DFT results

We ran r2SCAN meta-GGA on Ta(C) in 4H-carborundum (polytype 4H, site C(k), defect charge +3, Ta off-site after relaxation, similar to interstitial + adjacent vacancy) and found that its distance r(Ta–Si) to the 4th nearest Si (counting atoms neighbouring Ta or its site before relaxation) is 3.13 Å and its Ta–Si bond-stretching force constant (4th closest Si atom among the neighbours of Ta and of its original site) is 0.0 eV/Å².